compound, space group, theory, remark, top zone-centre optical mode [cm^-1]
LiMgTlO3, Imm2, DFT-PBEsol, without LO-TO splitting, 558